DFT results

Compound	Symmetry	Case	Functional	Remark	Result
rutile germanium oxide	P4$_2$/mnm, tetragonal	vanadium incorporated on the Ge sublattice, charge -1, spin 1, about D2h symmetry, nucleus: Ge with 6 O at 1.84 to 1.92 Å, 3.44 Å from the atom with the most spin, mean of 4 alike	r2SCAN on HSE06 geometries	-	e²qQ/h of ⁷³Ge 23.0 MHz; atomic spin population (Voronoi partitioning) 0.004 electrons
hexagonal gallium mononitride	-	Li incorporated on the Ga sublattice paired with Ge incorporated on the Ga sublattice, charge +1, spin 1, about C1 symmetry, nucleus: Ge with 4 N at 1.83 to 1.90 Å, part of the defect, 3.87 Å from the atom with the most spin	r2SCAN on HSE06 geometries	-	e²qQ/h of ⁷³Ge 21.0 MHz; atomic spin population (Voronoi partitioning) 0.000 electrons
monoclinic ZrO2	P21/c	Ge on Zr's site next to Nb on Zr's site, charge 0, spin 1/2, about C1 symmetry, nucleus: Ge with 3 O at 1.84 to 1.86 Å, part of the defect and with the most spin	DD-PBE0 on HSE06 geometries	this charge is never the stable one	e²qQ/h of ⁷³Ge 29.4 MHz; atomic spin population (Voronoi partitioning) 0.475 electrons
alpha-Al2O3	R-3c	F on O's site next to Ge on Al's site, charge -1, spin 1/2, about C1 symmetry, nucleus: Ge with 2 O at 1.94 to 1.95 Å, part of the defect and with the most spin	HSE06 hybrid DFT	this charge is never the stable one	e²qQ/h of ⁷³Ge 144 MHz; η 0.05; atomic spin population (Voronoi partitioning) 0.556 electrons; l = 0 projected spin population in the atom's PAW sphere 0.015 electrons; net p-electron spin within the atom's projector augmented-wave sphere 0.389 electrons; integrated d spin density inside the atomic PAW sphere 0.003 electrons
α-quartz SiO2	P3221	Ge on Si's site next to Hf on Si's site, charge -1, spin 1/2, about C1 symmetry, nucleus: Ge with 4 O at 1.79 to 1.96 Å, part of the defect and with the most spin	r2SCAN on HSE06 geometries	a lower, rearranged state exists	e²qQ/h of ⁷³Ge 40.5 MHz; atomic spin population (Voronoi partitioning) 0.528 electrons
MgO	Fm-3m	Ge on Mg's site, charge +1, spin 1/2, about Oh symmetry, nucleus: Ge with 6 O at 2.07 to 2.11 Å, part of the defect and with the most spin	HSE06 hybrid DFT	this charge is never the stable one	e²qQ/h of ⁷³Ge 0.00 MHz; atomic spin population (Voronoi partitioning) 0.356 electrons; l = 0 projected spin population in the atom's PAW sphere 0.402 electrons; net p-electron spin within the atom's projector augmented-wave sphere -0.005 electrons; integrated d spin density inside the atomic PAW sphere -0.003 electrons